DFT results

| crystal | space group | system | theory | remark | substitutional energy [eV] |
|---|---|---|---|---|---|
| SrZn2Sb2 | P-3m1 | Au substituting for Zn, 1 in 12 | PET-OMat-S (machine-learned potential) | - | 0.1 |
| WGeSi | C2/m | In at the Ge position (In$_{\mathrm{Ge}}$), 1 in 12 | GGA-PBE | doubtful: it includes the strain energy of another functional's geometry | 1.2 |
| Zr$_2$CS MAX phase | - | P at the C position (P$_{\mathrm{C}}$), 1 in 8 | PET-OMat-S (machine-learned potential) | - | 0.3 |
| TaNb2CN2 | P3m1 | Cl substituting for C, 1 in 4 | revPBE | doubtful: it includes the strain energy of another functional's geometry | 1.4 |
| HfSn2S5Se | P3m1 | Te substituting for Se, 1 in 4 | PBE+D3(BJ) | - | 0.8 |
| Ga$_2$BP$_3$ | Pm | In at the Ga position (In$_{\mathrm{Ga}}$) (site 4 of 4), 1 in 8 | revPBE+D3 | doubtful: it includes the strain energy of another functional's geometry | 1.0 |
| Ru$_2$Cu$_3$Al$_5$ | P4/mmm | Sn at the Al position (Sn$_{\mathrm{Al}}$) (next to 6 Al and 8 Ru), 1 in 20 | LDA | doubtful: it includes the strain energy of another functional's geometry | 1.3 |
| ScAlCO | R-3m | N substituting for C, 1 in 8 | r²SCAN | - | -1.9 |
| Bi2Se | P-3m1 | Cl substituting for Se (6-fold site), 1 in 12 | PET-OMat-S (machine-learned potential) | - | -1.1 |
| Cu$_2$HgSiSe$_4$ | I$\bar{4}$ | B at the Si position (B$_{\mathrm{Si}}$), 1 in 4 | GGA-PBEsol | - | 1.2 |
| Ba$_2$ZrTiO$_6$ | Fm$\bar{3}$m | Pb at the Ba position (Pb$_{\mathrm{Ba}}$), 1 in 8 | PW91 | - | 4.5 |
| Sb$_4$Se$_3$Te$_3$ | Pm | P at the Te position (P$_{\mathrm{Te}}$) (site 1 of 3), 1 in 12 | PBE+D3(BJ) | doubtful | 0.8 |